H-decorated O vacancy near the interface of amorphous ZrO2 on amorphous Al2O3, a-Al2O3 side of interface 1, d = 0.1 Å by TASK (remark: one site in one model; includes a wider rearrangement of the stack; the same calculation in HSE06 missed its lab check) => thermodynamic transition level ε(0/-1) relative to the valence band maximum of amorphous ZrO2 4.28 eV